Calculated properties

Compound & Symmetry & System & Theory & Remark & Result \\
\hline
wet chemical oxidation of the Ge-Si bond in SiGe (cluster model GeH(SiH$_3$)$_2$-SiH$_3$) by aqueous H$_2$SO$_5$ & - & 3 extra waters included explicitly, relative to the preassociated etchant at 1 M, single-step oxidation path & r2SCAN-D4/SMD//B3LYP-D4 & this method missed its lab check; ωB97M-V's barriers for Ge and SiGe are far above those from measured etch rates & Gibbs energy barrier at 25 °C (largest rise from the reactants or any minimum reached first) 74.9 kJ/mol; log10 of the Eyring rate per bond in s⁻¹ (25 °C, 1 mol/L of preassociated etchant) -0.3 \\
CH2N adsorbed on Ru/Si-terminated CsCl-type RuSi(110) precovered with 14.4 Si per nm² & - & 0.97 nm² cell & rev-vdW-DF2 & this method missed its lab check on clean surfaces & formation energy (against CH4(g), NH3(g) and H2(g)) 0.61 eV; change in adsorption energy from the clean surface (positive if weaker) -0.43 eV \\
m-zirconium oxide & - & Si at the Zr position next to Nb at the Zr position, charge -1, spin 1, about C1 symmetry, nucleus: O with 2 Zr at 2.04 to 2.12 Å and 1 Nb at 2.18 Å, 2.18 Å from the atom with the most spin & HSE & - & principal ¹⁷O hyperfine value (smallest in size) 0.19 MHz; principal ¹⁷O hyperfine value (middle in size) -1.62 MHz; principal ¹⁷O hyperfine value (largest in size) 4.60 MHz; core-polarization part of the isotropic ¹⁷O hyperfine coupling 0.83 MHz \\
a C vacancy near the interface of SiO2 on 4H-SiC(1-100) & - & 2.0 Å into the 4H-SiC from interface 1, at a site bonded to 4 Si & TASK & one site in one model; the defect moves or rebonds away from this site; the same calculation in HSE06 missed its lab check & effective correlation energy U (charge 0) 1.14 eV \\
Zn_Al at the Al-terminated θ-CuAl$_2$(001)/TiN(001) coincidence interface & - & 0.72 nm² of interface per solute atom, surface cell ratio 1:4, relative rotation 0°, residual TiN strain 0.3% / 0.3% & r²SCAN & not checked against measurements; an idealized interface, with no sites tried inside the TiN & segregation energy from a substitutional site in bulk CuAl2 (negative if bound) (most stable site) -0.04 eV \\
CH3 adsorbed on Si-terminated IrSi(011) (axes b < a < c) precovered with 8.9 CH3 per nm² & - & 1.57 nm² cell & RPBE//rev-vdW-DF2 & the same calculation in rev-vdW-DF2 missed its lab check on clean surfaces; the layer has a lower arrangement that the search missed & adsorption energy (negative if bound) -0.49 eV; change in adsorption energy from the clean surface (positive if weaker) 1.81 eV \\
amorphous In-Ga-Zn-O (In:Ga:Zn = 10:1:1) & - & In atom (bonded to 5 O; 3.13 Å from the defect) at interstitial H (charge -1; as H on metal; nearest metals Zn at 1.9 Å, Ga at 2.0 Å, In at 2.1 Å, In at 3.1 Å and In at 3.1 Å) & r²SCAN & such values missed their lab check, which had only other elements; a learned potential made the glass; usually not the lowest form at this charge & quadrupole coupling C_Q of ¹¹⁵In -366 MHz; field-gradient asymmetry η 0.32 \\
amorphous In-Ga-Zn-O (In:Ga:Zn = 4:2:3) & - & Ga atom (neighbours O at 1.85, 1.94, 1.98 and 2.09 Å; H at 1.69 Å; nearest metal Zn at 2.82 Å; 1.69 Å from the defect) at an O vacancy holding one H (charge 0; as H on metal; the missing O was bonded to 2 In and 1 Zn; nearest metals Zn at 1.9 Å, In at 1.9 Å, In at 2.9 Å, In at 2.9 Å and Ga at 3.2 Å) & LAK on r2SCAN geometries & not checked against measurements; a learned potential made the glass; the isotropic part lacks core polarization; this form is never the stable one in HSE06 & isotropic ⁶⁹Ga hyperfine coupling 235 MHz; principal ⁶⁹Ga hyperfine value (smallest in size) 220 MHz; principal ⁶⁹Ga hyperfine value (middle in size) 220 MHz; principal ⁶⁹Ga hyperfine value (largest in size) 264 MHz \\
gaseous Pt(CH3C(O)O)(MeCp)(CH3)2 & - & - & ωB97X-D3(BJ) & - & dipole moment 3.55 D \\
adsorbate-free In$_2$O$_3$(111) (bixbyite) & - & ligand transfer O* + NbF5 → O-NbF4* + F*, which hands F to a top In atom (originally bonded to 5 O), cell area 1.78 nm² & RPBE//r2SCAN+rVV10 & not checked against measurements; a halogen has also taken the site of a surface O; includes a rearrangement of the surface & reaction energy (from the separated reactants to the product) -0.84 eV \\
amorphous Si$_2$N$_2$O terminated with 1.7 NH$_2$, 3.4 OH and 3.4 NH groups per nm² & - & etch step (*NH)2(*O)Si(OH) + H2O(g) → (*NH)2Si(OH)2 + *OH (H2O breaking the Si-O back bond), Si site with initial bond lengths Si-O 1.62, 1.66 Å and Si-N 1.70, 1.73 Å, breaking the 1.66 Å bond, 1.18 nm² cell & rev-vdW-DF2//r2SCAN+rVV10 & r2SCAN+rVV10 missed its lab check on barriers; a lower path may exist; its edge-sharing tetrahedra may be unusually reactive; one patch of a glass that a learned potential made; one site of one small amorphous model; the surface is metastable, as it has a lower form & activation barrier (from the adsorbed state) 2.11 eV; transition-state energy (relative to the separated reactants) 1.42 eV; reverse barrier 1.86 eV \\
amorphous phase of Hf$_2$Si$_2$O$_5$N$_2$ & - & one Ar atom, at one cell's bottleneck, in a ring of 1 Hf, 5 Si, 4 N and 2 O atoms, centred 2.06 Å from the nearest atom of the undisturbed glass, closest contact Ar to O 2.43 Å & PBE0-D3(BJ) on r2SCAN+rVV10 geometries & not checked against measurements; a learned potential made the glass; the energy may include a settling of the glass & barrier to diffusion (highest point of the easiest path through the glass, relative to the lowest site) 2.60 eV \\
4H-carborundum & P6$_3$mc & C interstitial next to Mg at the Si position, 4H polytype, charge -1, spin 1/2, on the quasi-cubic site of Si, about Cs symmetry, nucleus: C with 4 Si at 1.88 to 1.91 Å, 2.7 Å from the atom with the most spin, mean of 2 alike & r2SCAN on HSE06 geometries & - & net spin on the atom (in its Voronoi cell) 0.050 electrons \\
reactant-side complex (gas-phase protolysis, Ta(NH$_2$)$_3$Cl$_2$ + NH$_3$ → Ta(NH$_2$)$_4$Cl + HCl) & - & calculated as a singlet & ωB97X-D3(BJ) & - & Ta-Cl distance (bond that the reaction breaks) 2.43 Å; Ta-Cl Mayer bond order (bond that the reaction breaks) 0.90; H-N distance (bond that the reaction breaks) 1.02 Å; H-N Mayer bond order (bond that the reaction breaks) 0.96; Ta-N distance (bond that the reaction forms) 2.36 Å; Ta-N Mayer bond order (bond that the reaction forms) 0.40 \\
amorphous In-Ga-O with In:Ga = 1:5 & - & O atom (bonded to 1 In and 3 Ga; 2.92 Å from the defect) at an O vacancy holding one H (charge +1; as H on metal; the missing O was bonded to 3 Ga; nearest metals Ga at 2.0 Å, Ga at 2.1 Å, Ga at 2.2 Å, In at 3.5 Å and In at 3.7 Å) & r²SCAN & such values missed their lab check; a learned potential made the glass; the sign means little, as η is near 1 & quadrupole coupling C_Q of ¹⁷O -2.56 MHz; field-gradient asymmetry η 0.96 \\
tantalum mononitride (TaN) & P-62m & He bound to the N vacancy, 3 Ta and 1 N around the helium atom & r²SCAN & - & vibrational energy ħω of He in the fixed host (lowest of three modes) 51 meV; vibrational energy ħω of He in the fixed host (middle of three modes) 61 meV; vibrational energy ħω of He in the fixed host (highest of three modes) 131 meV \\
amorphous In-Ga-O with In:Ga = 1:1 & - & In atom (bonded to 6 O; 3.44 Å from the defect) at an O vacancy with one H 3.0 Å away (charge +1; as H on metal; the missing O was bonded to 2 In and 2 Ga; the metals nearest to the vacant site are In at 2.2 Å, Ga at 2.4 Å, Ga at 2.4 Å, In at 2.8 Å and Ga at 3.4 Å) & LAK on r2SCAN geometries & such values missed their lab check, which had only other elements; a learned potential made the glass & quadrupole coupling C_Q of ¹¹⁵In 178 MHz \\
amorphous In-Ga oxide (In:Ga = 2:1) & - & O atom (neighbours In at 2.06 Å (which has 6 O), In at 2.09 Å (5 O), In at 2.12 Å (6 O), In at 2.36 Å (6 O)), defect-free, quenched sample 4, 1 eV broadening, energy scale calibrated to ZnO's measured peak & r2SCAN with a full core hole & such values missed their lab check; a learned potential made the glass & onset of the O K-edge absorption (where the cross-section reaches 0.25 Mb) 531.71 eV; centroid of the O K-edge absorption (over 528 to 548 eV) 538.62 eV; peak energy of the O K-edge absorption (1st of 4 peaks) 533.3 eV; peak energy of the O K-edge absorption (2nd of 4 peaks) 536.7 eV; peak energy of the O K-edge absorption (3rd of 4 peaks) 539.7 eV; peak energy of the O K-edge absorption (4th of 4 peaks) 545.5 eV \\
wurtzite Al$_{0.67}$Sc$_{0.33}$N(0001) film sandwiched between two Mo(110) electrodes under short-circuit boundary conditions & - & 8 cation planes thick, ordered alloy with zigzag chains of the rarer cation, bcc Mo strained to fit the film, single domain, with 1/3 O added for each outermost cation at its top interface, polarized away from the top interface & TASK on r2SCAN+rVV10 geometries & not checked against measurements; an interface reacted & out-of-plane electric field in the film (negative if it opposes the polarization) -0.2 MV/cm \\
Cl on O's site in amorphous In-Ga-Zn oxide (In:Ga:Zn = 4:1:1) & - & at an O site originally bonded to Zn at 2.02 Å, In at 2.16 Å, In at 2.16 Å, In at 2.39 Å & r²SCAN & a learned potential made the glass; not checked against measurements; one site in one model & Fermi level, counted upwards from the conduction band minimum, at which the ion takes two electrons and parts into a neutral O vacancy and a distant ion (charge +1) 0.94 eV \\
amorphous In-Ga-Zn-O (In:Ga:Zn = 2:1:3) & - & O atom (neighbours Ga at 1.84 Å (which has 4 O), In at 2.01 Å (4 O), In at 2.31 Å (6 O)), sample 6, generated by quenching, no defect introduced, smeared by 1 eV, energy axis anchored to the peak position measured for ZnO & LAK with a full core hole on r2SCAN geometries & such values missed their lab check; a learned potential made the glass & onset of the O K-edge absorption (where the cross-section reaches 0.25 Mb) 531.04 eV; centroid of the O K-edge absorption (over 528 to 548 eV) 538.60 eV; peak energy of the O K-edge absorption (1st of 2 peaks) 534.2 eV; peak energy of the O K-edge absorption (2nd of 2 peaks) 545.9 eV \\
CHCHCCHCHCHCO(ads) on Rh(100) & - & - & r2SCAN+rVV10//rev-vdW-DF2 & the same calculation in rev-vdW-DF2 missed its lab check & formation energy (against CH4(g), H2O(g) and H2(g)) 6.17 eV \\
V_O + H near the interface of a-Al$_2$O$_3$ on a-SiO$_2$ & - & in the amorphous Al$_2$O$_3$, 1.2 Å away from interface 2 & TASK & one site in one model; shallow levels aren't counted; the passivant doesn't stay bonded at the defect; includes a wider rearrangement of the stack & stable charge with the Fermi level at the VBM of amorphous Al2O3 3 e; stable charge with the Fermi level at the CBM of amorphous Al2O3 -1 e \\
amorphous Ga-Zn-O with Ga:Zn = 1:2 & - & Zn atom (bonded to 4 O; 3.48 Å from the defect) at an O vacancy (charge 0; the missing O was bonded to 1 Ga and 2 Zn; nearest metals Ga at 1.5 Å, Zn at 1.5 Å, Zn at 2.1 Å, Ga at 3.2 Å and Zn at 3.4 Å) & LAK on r2SCAN geometries & such values missed their lab check; a learned potential made the glass & quadrupole coupling C_Q of ⁶⁷Zn 13.8 MHz \\